Computed values

When a surface Zn atom (bonded to 4 O, and to O of the adsorbate; 1.3 Å below the adsorbate-free surface's top heavy atom) beside reacted hexafluoroacetylacetone (enol) (split into C5HF6O2 (on Zn) and H (on O)) on hydroxylated wurtzite ZnO(10-10), with 3.0 terminal OH, 3.0 bridging OH and 3.0 H2O per nm² (coverage 0.75 per nm²) is calculated with r²SCAN ΔSCF on r²SCAN+rVV10 geometries (remark: its lab check passed, but had no case like this; other products may be lower), the XPS chemical shift of Zn 2p3/2 from the substrate component is 0.35 eV, the Zn 2p3/2 XPS shift due to initial-state effects, measured from the substrate's own peak is -0.20 eV and the Zn 2p3/2 core-level shift from the substrate line (final-state part only) is 0.55 eV.